Crystal; System; Method; Remark; Result
Si–C scission (cluster: Si(OH)3-CH3, model for: low-k OSG, etchant: aq. NH2O⁻); with 3 extra explicit water molecules and 1 M etchant, via an associative route; DLPNO-CCSD(T)/CBS//B3LYP-D4 plus ωB97M-V/SMD solvation; "this method missed its lab check; the change with temperature is unreliable; B3LYP-D4 and ωB97M-V disagree, so the saddle may be misplaced"; log10 of the Eyring rate per bond in s⁻¹ (80 °C, 1 mol/L of etchant) -7.6
[WO2F2(OH)2]²⁻ dianion in the aqueous phase; geometry: distorted octahedral, multiplicity: 1; B3LYP-D4/C-PCM with no outer waters; -; highest harmonic wavenumber 3797 cm-1
amorphous SiO2 with 4.1 OH per nm²; "reaction O-[C5H15N2Si]* + Ru(EtCp)2 → O-Ru(EtCp)* + [C5H15N2Si]EtCp (Ru(EtCp)2 = bis(ethylcyclopentadienyl)ruthenium) at a full inhibitor layer of tris(dimethylamino)(methyl)silane (bound by SiMe(NMe2)3 + H* → SiC5H15N2* + C2H7N; 1.4 per nm²), less one molecule per cell,, 1.45 nm² cell"; optB88-vdW//r²SCAN+rVV10; "not checked against measurements; from a constrained structure, not a true saddle; one patch of a glass that a learned potential made; the slab has a lower form"; "transition-state energy (relative to the separated reactants) 3.72 eV; activation barrier (from the adsorbed state) 5.17 eV"
a-InGaZnO4 at a low density of 5.24 g/cm³; "O atom (bonded to 2 Ga and 1 Zn; 3.49 Å from the defect) at interstitial H (charge -1; as H on metal; nearest metals Zn at 1.7 Å, Zn at 1.8 Å, Zn at 2.9 Å, In at 3.0 Å and Ga at 3.6 Å)"; r2SCAN; "not checked against measurements; a learned potential made the glass; usually not the lowest form at this charge; includes a lasting rearrangement of the glass; without the cell's charged background, about 0.2 eV higher per unit of positive charge; with the core hole its sign may differ"; "initial-state O 1s binding-energy shift (relative to its element's mean in the defect-free film) 0.66 eV; initial-state O 1s binding-energy shift (relative to the same atom without the defect) -0.06 eV"
gaseous GaBr2; name: gallium dibromide; CCSD(T)//ωB97X-D3(BJ); not checked against measurements; "vertical ionization energy 8.81 eV; adiabatic ionization energy 7.80 eV; vertical electron affinity 2.53 eV; adiabatic electron affinity 3.17 eV; anion vertical detachment energy 3.71 eV"
c-elemental silicon; substitutional germanium, most stable geometry for each charge state; DD-r²SCAN; -; "relaxation volume (charge 0) 2.1 Å³; slope of the formation energy with tensile biaxial strain in the (001) plane (charge 0) -17 meV/%; slope of the formation energy with tensile strain under uniaxial stress along [110] (charge 0) -8 meV/%"
β-trisilicon tetranitride; substitutional magnesium on the silicon site, charge 0, spin 1, about Cs symmetry, nucleus: Si with 4 N at 1.65 to 1.77 Å, 3.56 Å from the atom with the most spin, mean of 2 alike; HSE06; the isotropic part lacks core polarization; "isotropic ²⁹Si hyperfine coupling a 2.57 MHz; axial ²⁹Si hyperfine coupling b (A∥ = a + 2b) -0.19 MHz"
Si0.5Ge0.5(100)-2×1 passivated with one chlorine atom per dimer atom; one impact of a neutral 25 eV Ar atom, incident along the normal, aimed at a point 0.1 Å from the highest atom, which is Cl, on a line that passes 0.10 Å from Cl 2.0 Å above the top and 0.75 Å from Ge at the top, slab at 0 K; RPBE on r²SCAN geometries; "not checked against measurements; one trajectory, not a mean"; lasting energy change (of the relaxed slab and whatever left it, at rest, over the untouched slab and the free projectile) 5.72 eV
gaseous tetrahydrofuran (THF); "C atom (bonded to 2 H, O and C; one of 2 alike), free gas-phase molecule"; r²SCAN on r²SCAN+rVV10 geometries; -; "Bader charge of C (ground state) 0.46 e; Bader charge of C (with the core hole, counting its charge) -0.57 e"
bare Co(0001); "surface Co atom (bonded to 9 Co, and to C and S of the adsorbate; 0.3 Å above the adsorbate-free surface's top heavy atom) beside reacted thiophene (rearranged), coverage 1.19 per nm²"; RPBE ΔSCF on r²SCAN+rVV10 geometries; "its lab check passed, but had no case like this; its calibration, in a metal, may not carry over; other products may be lower; about the mean of a spin-split line"; core-level Co 2p3/2 binding energy (from the Fermi level, calibrated to one measured line) 778.33 eV
amorphous MgSiO3; reaction Si-O + HF → Si-F + H-O of one molecule with one Si-O bond, at one 1.7 Å bond picked as typical, with the attacked Si bonded to 4 O, and the leaving O to 2 Si and 1 Mg at angles of 110° and 111° to the bond; r²SCAN on r²SCAN+rVV10 geometries; "the same calculation in r2SCAN+rVV10 missed its lab check on reaction energies; a learned potential made the glass; other bonds change too; the search is unsure in glasses with a metal; the search may have missed a lower form"; reaction energy (from the free gas and the empty glass, negative if favourable) -0.81 eV
TiN(111), with a full layer of O in the places of the next N, after adsorbing 9.7 Cl per nm²; reaction 1/2 Cl2(g) → Cl(surface), lateral cell area of 0.93 nm²; rev-vdW-DF2//r²SCAN+rVV10; "not checked against measurements; a rebuilt layer, which a real surface needn't reach"; "mean reaction energy (from zero up to this coverage) -1.32 eV; mean reaction energy (from 6.5 per nm² up to this coverage) -1.00 eV"
WN/o-HfO2/WN stack in short circuit ((111)-oriented Pca2_1 film, N-terminated (0001) electrodes); 6 cation layers thick, NiAs-type WN strained to match the film, abrupt interfaces, single domain, polarization referenced to cubic fluorite; r²SCAN+rVV10; "not checked against measurements; the electrode is strained by up to 5.0%; an electrode reconstructed"; out-of-plane electric field in the film (negative if it opposes the polarization) 5.9 MV/cm
near-interface oxygen vacancy in a-Al2O3/a-InGa3Zn2O8; 0.3 Å from interface 1 in a-InGa3Zn2O8, coordinated by 1 Al, 1 Ga and 1 Zn; r2SCAN; "one site in one model; shallow levels aren't counted; includes a wider rearrangement of the stack; a lower structure may be missing"; stable charge across the gap of amorphous InGa3Zn2O8 2 e
gaseous AsO2F⁺; doublet, cation of: fluorodioxoarsenic; ωB97X-D3(BJ); -; "shortest As-O distance (center to ligand) 1.570 Å; longest As-O distance (center to ligand) 1.718 Å; As-F distance 1.649 Å; smallest F-As-O angle 102 degrees; largest F-As-O angle 128 degrees; O-As-O angle 130 degrees"
self-trapped holes (a peroxide at charge +2) in amorphous In-Ga-Zn oxide (In:Ga:Zn = 2:1:3); on atoms within a few Å of an O site at the top of the valence band, originally bonded to Ga at 1.98 Å, Zn at 2.02 Å, In at 2.22 Å, In at 2.30 Å, Fermi level at the conduction band minimum, against the perfect film; HSE06 (relaxed in HSE06); "a learned potential made the glass; not checked against measurements, and a related check on crystals missed; one site in one model"; formation energy (charge +2) 3.53 eV
amorphous indium-gallium oxide (1:1 In:Ga); "O atom (bonded to 2 In and 1 Ga; 3.56 Å from the defect) at an O vacancy holding one H (charge -1; as H on metal; the missing O was bonded to 1 In and 2 Ga; nearest metals Ga at 1.9 Å, Ga at 2.0 Å, In at 2.2 Å, In at 3.1 Å and Ga at 3.2 Å)"; LAK on r²SCAN geometries; "such values missed their lab check; a learned potential made the glass; it may ionize in a larger cell; metals trap two of the electrons, and in HSE06 such forms are almost never as stable as charge +1"; quadrupole coupling C_Q of ¹⁷O -2.50 MHz
tetragonal tin(II) oxide; ruthenium in an interstitial position; r²SCAN+rVV10 with HSE06 band edges; "a lower state may be missing; a charge may not be stable; a further charge may be stable; this method missed its lab check"; highest stable charge 2 e
reactant adduct in the vapor-phase ligand-exchange step RuF5 + BH3 → RuHF4 + BH2F; 2S + 1 = 4; ωB97X-D3(BJ); -; "B-F distance (bond that the reaction forms) 1.40 Å; B-F Mayer bond order (bond that the reaction forms) 0.83"
dissociation of an isolated ZrCl4(CO) molecule into ZrCl3(CO) and Cl⁻ upon capture of a free electron; -; r²SCAN-D4//ωB97X-D3(BJ); not checked against measurements; thermochemical threshold energy at 0 K 0.76 eV
formation of CH3O* and H* from CH3OH* on the Mo/N-terminated β-Mo2N(001) slab; -; rev-vdW-DF2; this method missed its lab check; "activation barrier from the adsorbed reactant 0.53 eV; energy of the transition state relative to the gas-phase reactant -0.46 eV"
gaseous NiO2⁺; doublet, cation of: nickel dioxide; ωB97X-D3(BJ); -; "shortest Ni-O distance (center to ligand) 1.665 Å; longest Ni-O distance (center to ligand) 1.818 Å; O-Ni-O angle 180 degrees"
interstitial C near the SiO2/4H-SiC interfaces on both polar faces; 0.6 Å into the amorphous SiO2 from interface 2, the C face, (000-1), of 4H-SiC against SiO2, bonded to 1 C + 2 O at charge +2, bonded to 1 C + 1 H + 1 O + 1 Si at charge -2; TASK; "one site in one model; includes a wider rearrangement of the stack; the same calculation in HSE06 missed its lab check"; transition level above valence band of 4H-SiC (+2/0) 0.00 eV
the gas-phase dissociative ionization e⁻ + Ni(CO)2(py) → Ni(CO)2 + pyridine⁺ + 2 e⁻; py: pyridine; PBE0-D3(BJ)//ωB97X-D3(BJ); not checked against measurements; thermochemical threshold energy at 0 K 10.02 eV